First-principles data

* gas-phase conversion of Ti(CH₃CH(CH₃)O)4 to Ti(CH₃CH(CH₃)O)3(SiH₃) by SiH₄ with elimination of CH₃CH(CH₃)OH: ωB97X-D3(BJ) r(Ti–O) of the reacting bond in the first reactant 1.80 Å, Mayer bond order of the reacting Ti-O bond in the first reactant 0.97, net charge on the Ti atom in reactant 1 by Hirshfeld partitioning 0.60 e, separation between the H and Si atoms of the second reactant's reacting bond 1.48 Å, Mayer bond order (MBO) of the reactive H–Si bond in the second reactant 0.96
* TiO₂ model cluster Ti(OH)F₂-OTi(OH)₃ at the second transition state of its titanium–oxygen bond scission by HCl in aqueous medium, 3 further explicit waters, etchant at 1 mol/L, its parts already together, a path on which the metal first binds the new group; at this point: Ti-O breaks: B3LYP-D4/C-PCM Ti–O_LG distance (LG: leaving group) 3.089 Å, imag. freq. (abs. value) 58 cm^-1
* gas-phase formation of Ti(CH₃O)₃Br and HBr from Ti(CH₃O)₂Br₂ and CH₃OH by protonolysis: ωB97X-D3(BJ) Ti–O internuclear separation for the new bond in the first-listed product 1.77 Å, Ti–O Mayer bond order in the first product (new bond) 1.05, partial atomic charge (Hirshfeld) on Ti in product 1 0.58 e, d(H–Br) of the new bond in the second product 1.42 Å, H-Br Mayer BO (bond formed, product 2) 0.99
* gas-phase protolysis TiCp(OH)2Cl + H2O → TiCp(OH)3 + HCl: ωB97X-D3(BJ) Ti–O internuclear separation for the new bond in the first-listed product 1.81 Å, Ti–O Mayer bond order in the first product (new bond) 1.09, partial atomic charge (Hirshfeld) on Ti in product 1 0.53 e, d(H–Cl) of the new bond in the second product 1.28 Å, H-Cl Mayer BO (bond formed, product 2) 0.99